DFT results

At the r²SCAN+rVV10 level, the removal of one surface atom as GaBr3(g) on surface formed by adsorbing HBr on bare GaAs(110) at an areal density of 6.7 nm⁻² (1.35 nm² slab cell) (remark: not checked against measurements; a rebuilt layer, which a real surface needn't reach; an upper bound) shows a removal energy at the easiest site found, with any ligands taken from the surface of 2.77 eV.